First-principles data

1. low-density a-InGaZnO$_4$ model with ρ = 5.24 g·cm⁻³, O atom (bonded to 1 Ga and 2 Zn; 2.76 Å from the defect) at interstitial H (charge +1; as a hydroxyl; nearest metals Ga at 2.5 Å, Zn at 2.7 Å, In at 2.9 Å, Ga at 3.0 Å and In at 3.0 Å): HSE06 on r2SCAN geometries (remark: such values missed their lab check; a learned potential made the glass) quadrupole coupling C_Q of ¹⁷O 4.98 MHz
2. amorphous indium gallium zinc oxide with an atomic ratio of In:Ga:Zn = 1:1:2, O atom (bonded to 1 Ga and 3 Zn; 3.68 Å from the defect) at an O vacancy holding two H (charge 0; as two H on metals; the missing O was bonded to 1 In, 1 Ga and 2 Zn; nearest metals In at 1.9 Å, Zn at 2.4 Å, Zn at 2.4 Å, Ga at 2.7 Å and Zn at 3.4 Å): HSE06 on r2SCAN geometries (remark: such values missed their lab check; a learned potential made the glass; includes a lasting rearrangement of the glass) quadrupole coupling C_Q of ¹⁷O -2.37 MHz
3. amorphous indium gallium zinc oxide with an atomic ratio of In:Ga:Zn = 2:1:2, O atom (bonded to 2 In and 2 Zn; 2.80 Å from the defect) (the higher in coupling of 2 such) at an O vacancy (charge +2; the missing O was bonded to 1 Ga and 3 Zn; nearest metals Ga at 1.8 Å, Zn at 2.0 Å, Zn at 2.2 Å, Zn at 2.7 Å and In at 3.6 Å): LAK on r2SCAN geometries (remark: such values missed their lab check; a learned potential made the glass) quadrupole coupling C_Q of ¹⁷O 3.32 MHz
4. amorphous indium gallium zinc oxide with an atomic ratio of In:Ga:Zn = 4:2:3, O atom (bonded to 3 In and 1 Zn; 3.32 Å from the defect) at an O vacancy (charge +2; the missing O was bonded to 2 In, 1 Ga and 1 Zn; nearest metals Zn at 2.0 Å, In at 2.2 Å, Ga at 2.3 Å, In at 2.6 Å and Zn at 3.1 Å): HSE06 on r2SCAN geometries (remark: such values missed their lab check; a learned potential made the glass) quadrupole coupling C_Q of ¹⁷O 3.87 MHz
5. Ga$_2$O$_3$ (amorphous), O atom (bonded to 3 Ga at 1.81 to 1.91 Å), undefected host, quenched structure no. 1: HSE06 on r2SCAN geometries (remark: such values missed their lab check; a learned potential made the glass) quadrupole coupling C_Q of ¹⁷O 5.88 MHz
6. amorphous Ga-Zn oxide (Ga:Zn = 1:1), O atom (bonded to 1 Ga and 2 Zn at 1.83 to 1.93 Å), defect-free, quenched sample 2: DFT (r2SCAN) (remark: such values missed their lab check; a learned potential made the glass) quadrupole coupling C_Q of ¹⁷O 5.02 MHz, field-gradient asymmetry η 0.56
7. amorphous indium gallium zinc oxide with an atomic ratio of In:Ga:Zn = 2:1:1, O atom (bonded to 3 In and 1 Zn; 3.26 Å from the defect) at an O vacancy (charge 0; the missing O was bonded to 3 In and 1 Zn; nearest metals Zn at 1.7 Å, In at 2.1 Å, In at 2.1 Å, In at 2.6 Å and In at 3.5 Å): LAK on r2SCAN geometries (remark: such values missed their lab check; a learned potential made the glass) quadrupole coupling C_Q of ¹⁷O -3.14 MHz
8. amorphous indium gallium zinc oxide with an atomic ratio of In:Ga:Zn = 1:2:1, O atom (bonded to 2 Ga and 2 Zn; 2.99 Å from the defect) at interstitial H (charge -1; as a hydroxyl; nearest metals Ga at 2.5 Å, Ga at 2.6 Å, Ga at 2.9 Å, Ga at 3.0 Å and Zn at 3.2 Å): HSE06 on r2SCAN geometries (remark: such values missed their lab check; a learned potential made the glass; metals trap two of the electrons, and in HSE06 such forms are almost never as stable as charge +1) quadrupole coupling C_Q of ¹⁷O 3.20 MHz
9. amorphous In-Ga-Zn oxide (In:Ga:Zn = 5:1:6), O atom (bonded to 4 Zn; 3.19 Å from the defect) at an O vacancy (charge 0; the missing O was bonded to 1 In, 1 Ga and 1 Zn; nearest metals Ga at 1.5 Å, Zn at 1.7 Å, In at 2.4 Å, Zn at 3.2 Å and In at 3.7 Å): HSE06 on r2SCAN geometries (remark: such values missed their lab check; a learned potential made the glass; the sign means little, as η is near 1) quadrupole coupling C_Q of ¹⁷O 2.64 MHz
10. amorphous indium gallium zinc oxide with an atomic ratio of In:Ga:Zn = 1:3:6, O atom (bonded to 1 Ga and 2 Zn; 2.96 Å from the defect) at interstitial H (charge +1; as a hydroxyl; nearest metals Zn at 2.4 Å, Zn at 2.5 Å, Zn at 2.7 Å, Ga at 2.9 Å and In at 2.9 Å): DFT (r2SCAN) (remark: such values missed their lab check; a learned potential made the glass) quadrupole coupling C_Q of ¹⁷O 4.87 MHz, field-gradient asymmetry η 0.68
11. amorphous In-Zn mixed oxide with a molar In-to-Zn ratio of 1:3, O atom (bonded to 1 In and 3 Zn; 2.74 Å from the defect) at an O vacancy holding one H (charge +1; as H on metal; the missing O was bonded to 1 In and 3 Zn; nearest metals In at 1.9 Å, Zn at 2.0 Å, Zn at 2.0 Å, Zn at 2.3 Å and Zn at 3.4 Å): LAK on r2SCAN geometries (remark: such values missed their lab check; a learned potential made the glass; includes a lasting rearrangement of the glass) quadrupole coupling C_Q of ¹⁷O -2.23 MHz
12. amorphous indium gallium zinc oxide with an atomic ratio of In:Ga:Zn = 1:3:2, O atom (bonded to 2 Ga and 1 Zn; 3.10 Å from the defect) at an O vacancy (charge +2; the missing O was bonded to 1 In, 1 Ga and 2 Zn; nearest metals In at 2.4 Å, Zn at 2.5 Å, Zn at 2.8 Å, Ga at 3.0 Å and Ga at 3.3 Å): HSE06 on r2SCAN geometries (remark: such values missed their lab check; a learned potential made the glass) quadrupole coupling C_Q of ¹⁷O 5.14 MHz